| compound | symmetry | theory | remark | HSE06 mean altermagnetic band splitting [eV] |
|---|---|---|---|---|
| ZnMn2O4 | I41/amd | a study of an altermagnet's splitting in HSE06 (with r2SCAN+U's k-mesh correction) | from a coarse k-mesh | 0.079 |